Relaxed structures from a DFT study of W substituting for Cu at the Σ5 (310)[001] symmetric tilt grain boundary in fcc Cu; one W atom per 0.20 nm² of boundary, pulled along its normal at 0 K with the lateral lattice held, 40-site bicrystal 3.6 Å across at its narrowest with boundaries 12 Å apart

They can include metastable forms, forms that only their symmetry keeps from distorting, and reference structures, such as a clean host or a free molecule. Many lattices were held, and may come from another functional. Learned potentials proposed many of the starting structures, and made any amorphous part.

A periodic cell (38 Cu and 2 W atoms), relaxed in PBEsol with the lattice held, which leaves a tensile stress of 11.6 GPa along z:
40
Lattice="3.5692 0 0 0 5.6434 0 0 0 24.6194" pbc="T T T"
Cu 0.885 0.884 0.002
W 2.67 4.625 0.001
Cu 0.885 3.048 1.206
Cu 2.67 1.313 1.68
Cu 0.885 5.294 2.185
Cu 2.669 3.643 2.85
Cu 0.885 1.92 3.492
Cu 2.669 0.245 4.066
Cu 0.885 4.215 4.656
Cu 2.67 2.529 5.259
Cu 0.885 0.835 5.859
Cu 2.67 4.798 6.454
Cu 0.885 3.104 7.054
Cu 2.67 1.418 7.657
Cu 0.885 5.388 8.247
Cu 2.67 3.713 8.821
Cu 0.885 1.99 9.463
Cu 2.67 0.339 10.128
Cu 0.885 4.32 10.633
Cu 2.67 2.586 11.107
W 0.886 1.009 12.311
Cu 2.67 4.749 12.312
Cu 2.67 2.585 13.516
Cu 0.885 4.32 13.99
Cu 2.67 0.339 14.495
Cu 0.885 1.99 15.16
Cu 2.67 3.713 15.802
Cu 0.885 5.388 16.375
Cu 2.67 1.418 16.966
Cu 0.885 3.104 17.569
Cu 2.67 4.798 18.169
Cu 0.885 0.835 18.763
Cu 2.67 2.53 19.364
Cu 0.885 4.215 19.967
Cu 2.67 0.245 20.557
Cu 0.885 1.92 21.13
Cu 2.67 3.643 21.773
Cu 0.885 5.294 22.438
Cu 2.67 1.313 22.943
Cu 0.885 3.048 23.417

A periodic cell (38 Cu and 2 W atoms), relaxed in PBEsol with the lattice held, which leaves a tensile stress of 15.5 GPa along z:
40
Lattice="3.5692 0 0 0 5.6434 0 0 0 25.3162" pbc="T T T"
Cu 0.883 0.871 -0.001
W 2.668 4.617 -0.001
Cu 0.884 3.035 1.224
Cu 2.668 1.292 1.729
Cu 0.884 5.278 2.23
Cu 2.669 3.625 2.923
Cu 0.884 1.909 3.581
Cu 2.669 0.231 4.173
Cu 0.884 4.203 4.79
Cu 2.669 2.522 5.401
Cu 0.884 0.83 6.019
Cu 2.669 4.795 6.637
Cu 0.884 3.103 7.255
Cu 2.669 1.422 7.866
Cu 0.885 5.394 8.483
Cu 2.669 3.716 9.074
Cu 0.884 1.999 9.733
Cu 2.669 0.348 10.427
Cu 0.884 4.333 10.927
Cu 2.669 2.591 11.432
W 0.884 1.009 12.655
Cu 2.669 4.756 12.657
Cu 2.669 2.59 13.882
Cu 0.885 4.333 14.387
Cu 2.669 0.348 14.888
Cu 0.885 2 15.582
Cu 2.669 3.717 16.239
Cu 0.884 5.395 16.831
Cu 2.669 1.423 17.448
Cu 0.884 3.103 18.059
Cu 2.669 4.795 18.676
Cu 0.884 0.83 19.295
Cu 2.669 2.522 19.913
Cu 0.884 4.203 20.524
Cu 2.669 0.231 21.141
Cu 0.884 1.909 21.732
Cu 2.669 3.626 22.39
Cu 0.884 5.278 23.084
Cu 2.668 1.293 23.584
Cu 0.884 3.036 24.09

A periodic cell (38 Cu and 2 W atoms), relaxed in PBEsol with the lattice held, which leaves a tensile stress of 18.6 GPa along z:
40
Lattice="3.5692 0 0 0 5.6434 0 0 0 26.013" pbc="T T T"
Cu 0.887 3.049 1.24
Cu 2.672 1.299 1.775
Cu 0.888 5.285 2.27
Cu 2.672 3.629 2.998
Cu 0.888 1.915 3.669
Cu 2.672 0.234 4.278
Cu 0.888 4.205 4.924
Cu 2.673 2.524 5.543
Cu 0.888 0.833 6.178
Cu 2.672 4.797 6.821
Cu 0.887 3.105 7.456
Cu 2.672 1.425 8.075
Cu 0.887 5.395 8.721
Cu 2.672 3.714 9.33
Cu 0.887 2 10.002
Cu 2.672 0.344 10.729
Cu 0.887 4.33 11.224
Cu 2.672 2.579 11.759
W 0.887 0.995 13.002
Cu 2.672 4.745 13.004
Cu 2.671 2.578 14.247
Cu 0.886 4.328 14.783
Cu 2.671 0.342 15.277
Cu 0.886 1.999 16.005
Cu 2.67 3.713 16.676
Cu 0.886 5.394 17.285
Cu 2.671 1.423 17.931
Cu 0.886 3.103 18.55
Cu 2.671 4.795 19.186
Cu 0.886 0.831 19.828
Cu 2.671 2.523 20.462
Cu 0.886 4.203 21.082
Cu 2.671 0.232 21.728
Cu 0.887 1.914 22.337
Cu 2.672 3.628 23.008
Cu 0.887 5.284 23.736
Cu 2.672 1.298 24.23
Cu 0.887 3.048 24.765
Cu 0.887 0.882 26.009
W 2.672 4.631 26.008

A periodic cell (38 Cu and 2 W atoms), relaxed in PBEsol with the lattice held, which leaves a tensile stress of 21.0 GPa along z:
40
Lattice="3.5692 0 0 0 5.6434 0 0 0 26.7098" pbc="T T T"
W 2.672 4.669 -0.002
Cu 0.887 3.085 1.254
Cu 2.672 1.328 1.815
Cu 0.888 5.311 2.303
Cu 2.672 3.649 3.07
Cu 0.887 1.932 3.753
Cu 2.672 0.246 4.382
Cu 0.887 4.209 5.056
Cu 2.672 2.526 5.685
Cu 0.888 0.831 6.336
Cu 2.672 4.791 7.002
Cu 0.887 3.096 7.655
Cu 2.672 1.411 8.281
Cu 0.887 5.376 8.959
Cu 2.672 3.688 9.586
Cu 0.888 1.973 10.269
Cu 2.672 0.309 11.038
Cu 0.888 4.292 11.525
Cu 2.672 2.534 12.087
Cu 2.672 4.704 13.347
W 0.887 0.953 13.352
Cu 2.672 2.537 14.61
Cu 0.888 4.294 15.169
Cu 2.672 0.31 15.657
Cu 0.887 1.974 16.425
Cu 2.672 3.69 17.108
Cu 0.887 5.376 17.736
Cu 2.671 1.411 18.412
Cu 0.887 3.096 19.039
Cu 2.672 4.791 19.691
Cu 0.887 0.832 20.357
Cu 2.672 2.527 21.01
Cu 0.887 4.211 21.638
Cu 2.671 0.246 22.313
Cu 0.887 1.933 22.941
Cu 2.672 3.649 23.623
Cu 0.887 5.314 24.39
Cu 2.673 1.329 24.879
Cu 0.888 3.088 25.442
Cu 0.888 0.918 26.701

A periodic cell (38 Cu and 2 W atoms), relaxed in PBEsol with the lattice held, which leaves a tensile stress of 22.7 GPa along z:
40
Lattice="3.5692 0 0 0 5.6434 0 0 0 27.4065" pbc="T T T"
W 2.67 4.727 0.026
Cu 0.884 3.138 1.275
Cu 2.67 1.38 1.853
Cu 0.885 5.363 2.322
Cu 2.669 3.694 3.136
Cu 0.883 1.969 3.838
Cu 2.667 0.273 4.49
Cu 0.883 4.227 5.197
Cu 2.668 2.535 5.83
Cu 0.883 0.835 6.501
Cu 2.668 4.786 7.188
Cu 0.883 3.086 7.859
Cu 2.668 1.395 8.493
Cu 0.883 5.349 9.198
Cu 2.668 3.653 9.851
Cu 0.883 1.929 10.545
Cu 2.667 0.254 11.363
Cu 0.883 4.233 11.834
Cu 2.667 2.47 12.423
W 0.884 0.892 13.704
Cu 2.668 4.641 13.695
Cu 2.669 2.474 14.974
Cu 0.885 4.235 15.558
Cu 2.67 0.255 16.03
Cu 0.886 1.928 16.845
Cu 2.67 3.652 17.54
Cu 0.886 5.347 18.195
Cu 2.671 1.394 18.898
Cu 0.886 3.086 19.534
Cu 2.672 4.785 20.202
Cu 0.888 0.834 20.888
Cu 2.672 2.535 21.561
Cu 0.887 4.227 22.197
Cu 2.672 0.274 22.904
Cu 0.887 1.968 23.554
Cu 2.671 3.69 24.242
Cu 0.886 5.368 25.057
Cu 2.671 1.392 25.535
Cu 0.887 3.158 26.13
Cu 0.886 0.979 27.393

A periodic cell (38 Cu and 2 W atoms), relaxed in PBEsol with the lattice held, which leaves a tensile stress of 23.8 GPa along z:
40
Lattice="3.5692 0 0 0 5.6434 0 0 0 28.1033" pbc="T T T"
W 2.666 4.798 0
Cu 0.882 3.217 1.28
Cu 2.667 1.455 1.886
Cu 0.882 5.43 2.331
Cu 2.667 3.75 3.199
Cu 0.883 2.012 3.913
Cu 2.667 0.306 4.607
Cu 0.883 4.244 5.334
Cu 2.668 2.543 5.977
Cu 0.883 0.838 6.668
Cu 2.668 4.78 7.367
Cu 0.883 3.075 8.059
Cu 2.668 1.374 8.702
Cu 0.883 5.312 9.43
Cu 2.668 3.606 10.124
Cu 0.884 1.868 10.835
Cu 2.668 0.187 11.707
Cu 0.883 4.16 12.152
Cu 2.668 2.397 12.761
Cu 2.668 4.565 14.046
W 0.884 0.82 14.05
Cu 2.668 2.4 15.333
Cu 0.883 4.162 15.941
Cu 2.668 0.188 16.385
Cu 0.883 1.868 17.255
Cu 2.668 3.605 17.967
Cu 0.883 5.311 18.658
Cu 2.667 1.373 19.387
Cu 0.883 3.073 20.029
Cu 2.667 4.779 20.72
Cu 0.883 0.837 21.421
Cu 2.667 2.543 22.111
Cu 0.882 4.244 22.757
Cu 2.667 0.307 23.483
Cu 0.882 2.011 24.176
Cu 2.667 3.749 24.885
Cu 0.882 5.431 25.755
Cu 2.667 1.458 26.201
Cu 0.882 3.221 26.812
Cu 0.882 1.053 28.095

A periodic cell (38 Cu and 2 W atoms), relaxed in PBEsol with the lattice held, which leaves a tensile stress of 24.1 GPa along z:
40
Lattice="3.5692 0 0 0 5.6434 0 0 0 28.4517" pbc="T T T"
Cu 0.884 3.257 1.278
Cu 2.668 1.496 1.898
Cu 0.883 5.465 2.325
Cu 2.669 3.78 3.227
Cu 0.884 2.031 3.948
Cu 2.669 0.321 4.674
Cu 0.884 4.248 5.403
Cu 2.668 2.547 6.054
Cu 0.884 0.837 6.75
Cu 2.668 4.775 7.456
Cu 0.884 3.065 8.154
Cu 2.669 1.361 8.806
Cu 0.884 5.289 9.539
Cu 2.668 3.577 10.258
Cu 0.883 1.828 10.989
Cu 2.668 0.148 11.888
Cu 0.883 4.119 12.311
Cu 2.668 2.362 12.924
W 0.884 0.777 14.197
Cu 2.668 4.519 14.222
Cu 2.669 2.347 15.504
Cu 0.884 4.111 16.126
Cu 2.669 0.143 16.558
Cu 0.884 1.831 17.458
Cu 2.669 3.578 18.175
Cu 0.885 5.288 18.895
Cu 2.67 1.359 19.63
Cu 0.885 3.063 20.277
Cu 2.67 4.773 20.976
Cu 0.885 0.835 21.682
Cu 2.669 2.544 22.38
Cu 0.885 4.248 23.029
Cu 2.67 0.319 23.765
Cu 0.885 2.031 24.482
Cu 2.669 3.778 25.208
Cu 0.884 5.462 26.109
Cu 2.669 1.492 26.534
Cu 0.884 3.251 27.149
Cu 0.884 1.09 28.443
W 2.669 4.832 28.431

A periodic cell (38 Cu and 2 W atoms), relaxed in RPBE with the lattice held, which leaves a tensile stress of 1.3 GPa along z:
40
Lattice="3.6801 0 0 0 5.8187 0 0 0 23.9472" pbc="T T T"
Cu 0.918 0.959 0.003
W 2.758 4.824 0.002
Cu 0.918 3.215 1.189
Cu 2.758 1.427 1.602
Cu 0.918 5.515 2.133
Cu 2.758 3.813 2.767
Cu 0.918 2.012 3.4
Cu 2.758 0.291 3.952
Cu 0.918 4.372 4.519
Cu 2.758 2.622 5.119
Cu 0.918 0.867 5.707
Cu 2.758 4.944 6.271
Cu 0.918 3.188 6.859
Cu 2.758 1.439 7.459
Cu 0.918 5.52 8.027
Cu 2.758 3.797 8.578
Cu 0.918 1.997 9.211
Cu 2.759 0.295 9.846
Cu 0.918 4.382 10.375
Cu 2.758 2.593 10.79
W 0.918 0.983 11.976
Cu 2.758 4.848 11.976
Cu 2.758 2.592 13.163
Cu 0.918 4.379 13.576
Cu 2.759 0.293 14.106
Cu 0.918 1.995 14.742
Cu 2.758 3.796 15.375
Cu 0.918 5.517 15.924
Cu 2.758 1.436 16.493
Cu 0.918 3.186 17.094
Cu 2.758 4.942 17.681
Cu 0.918 0.864 18.244
Cu 2.758 2.621 18.832
Cu 0.918 4.371 19.433
Cu 2.758 0.29 20.001
Cu 0.918 2.011 20.551
Cu 2.758 3.812 21.183
Cu 0.917 5.515 21.819
Cu 2.758 1.428 22.349
Cu 0.918 3.216 22.762

A periodic cell (38 Cu and 2 W atoms), relaxed in RPBE with the lattice held, which leaves a tensile stress of 5.6 GPa along z:
40
Lattice="3.6801 0 0 0 5.8187 0 0 0 24.6656" pbc="T T T"
Cu 0.916 0.914 0.002
W 2.756 4.792 0.002
Cu 0.916 3.176 1.21
Cu 2.756 1.377 1.663
Cu 0.916 5.477 2.185
Cu 2.756 3.78 2.842
Cu 0.916 1.992 3.496
Cu 2.756 0.267 4.071
Cu 0.916 4.357 4.658
Cu 2.756 2.616 5.268
Cu 0.916 0.865 5.872
Cu 2.756 4.947 6.465
Cu 0.916 3.196 7.07
Cu 2.756 1.455 7.679
Cu 0.916 5.545 8.267
Cu 2.756 3.819 8.842
Cu 0.916 2.032 9.496
Cu 2.756 0.334 10.152
Cu 0.916 4.434 10.676
Cu 2.756 2.636 11.128
W 0.916 1.021 12.336
Cu 2.756 4.898 12.335
Cu 2.756 2.637 13.543
Cu 0.916 4.435 13.995
Cu 2.755 0.335 14.518
Cu 0.915 2.032 15.175
Cu 2.756 3.82 15.829
Cu 0.915 5.546 16.404
Cu 2.756 1.455 16.991
Cu 0.916 3.197 17.601
Cu 2.756 4.947 18.205
Cu 0.916 0.866 18.798
Cu 2.756 2.616 19.402
Cu 0.916 4.358 20.012
Cu 2.756 0.267 20.599
Cu 0.916 1.993 21.174
Cu 2.756 3.78 21.829
Cu 0.916 5.477 22.485
Cu 2.756 1.377 23.008
Cu 0.916 3.176 23.461

A periodic cell (38 Cu and 2 W atoms), relaxed in RPBE with the lattice held, which leaves a tensile stress of 9.2 GPa along z:
40
Lattice="3.6801 0 0 0 5.8187 0 0 0 25.384" pbc="T T T"
Cu 0.92 0.893 0
Cu 0.92 3.158 1.225
Cu 2.76 1.349 1.714
Cu 0.92 5.457 2.231
Cu 2.76 3.76 2.915
Cu 0.92 1.982 3.588
Cu 2.76 0.252 4.183
Cu 0.92 4.347 4.795
Cu 2.76 2.61 5.414
Cu 0.92 0.863 6.035
Cu 2.76 4.947 6.654
Cu 0.92 3.199 7.277
Cu 2.76 1.462 7.896
Cu 0.92 5.558 8.507
Cu 2.76 3.827 9.102
Cu 0.92 2.048 9.776
Cu 2.76 0.352 10.461
Cu 0.92 4.46 10.976
Cu 2.76 2.652 11.464
W 0.92 1.027 12.688
Cu 2.76 4.915 12.692
Cu 2.76 2.65 13.918
Cu 0.92 4.459 14.406
Cu 2.76 0.351 14.923
Cu 0.92 2.049 15.606
Cu 2.76 3.827 16.279
Cu 0.919 5.557 16.875
Cu 2.76 1.463 17.487
Cu 0.92 3.199 18.106
Cu 2.76 4.946 18.727
Cu 0.92 0.863 19.346
Cu 2.76 2.61 19.968
Cu 0.92 4.347 20.588
Cu 2.76 0.252 21.199
Cu 0.92 1.982 21.794
Cu 2.76 3.761 22.469
Cu 0.92 5.456 23.153
Cu 2.76 1.348 23.668
Cu 0.92 3.156 24.156
W 2.759 4.781 25.38
